Simulation summary

Compound  System  Functional  Remark  Activation barrier from the separately adsorbed reactants [eV]
the reaction Cu(P(CH3)3)(acac)* + H* → Cu(P(CH3)3)* + Hacac* on Al/Cu-terminated η2-CuAl(001) (axes b < c < a)  Hacac: acetylacetone (enol), acac: acetylacetonate  rev-vdW-DF2  this method missed its lab check; the path's real top is probably higher; only an estimate, as no saddle converged  1.49
the reaction H2* + Cl* → HCl* + H* on Si-terminated HfSi(210) (axes b < c < a)  -  optB88-vdW//rev-vdW-DF2  the same calculation in rev-vdW-DF2 missed its lab check; freeing the products takes more than this barrier; a reactant or product has no intact minimum  1.58